DFT results

Formula, Symmetry, System, Theory, Theoretical band-gap energy [eV]
Ca2LaYGa4SiGe3, Cm, -, LDA, 0.00
TiVO4, -, "(010) surface slab, about 8 Å thick ({100} on the underlying tetragonal axes)", HSE03, 1.11